Simulation summary

crystal & case & theory & remark & result \\
\hline
C on O's site near the interface of amorphous SiO2 on amorphous InGaZnO4 (model 2) & 3.4 Å into the amorphous InGaZnO4 from interface 2 & HISS & one site in one model; one charge is only metastable; the glass itself may hold the carrier; includes a wider rearrangement of the stack; the same calculation in HSE06 missed its lab check & Fermi level above the amorphous InGaZnO$_{4}$ VBM at which charge states +2 and +1 have equal formation energy 3.76 eV \\
Ga vacancy (V_Ga) near the interface of an a-HfO$_{2}$ film on a-InGaZnO$_{4}$ & 1.0 Å into the amorphous InGaZnO4 from interface 1 & HSE & one site in one model; a metastable level; includes a wider rearrangement of the stack; an unsure charge correction; a broken-symmetry spin state; this method missed its lab check & Fermi level above the amorphous InGaZnO$_{4}$ VBM at which charge states +4 and +3 have equal formation energy 1.35 eV; Fermi level above the amorphous InGaZnO$_{4}$ VBM at which charge states +2 and +1 have equal formation energy 1.54 eV \\
extra O atom at an interstitial site near the amorphous Al$_{2}$O$_{3}$/amorphous InGaZnO$_{4}$ interface & 5.0 Å into the amorphous Al2O3 from interface 2, bonded to 1 O at charge +2, bonded to 3 Al at charge -2 & TASK & one site in one model; one charge is only metastable; the glass itself may hold the carrier; its depth differs with its charge; the same calculation in HSE06 missed its lab check & Fermi level above the amorphous InGaZnO$_{4}$ VBM at which charge states +1 and 0 have equal formation energy 0.05 eV \\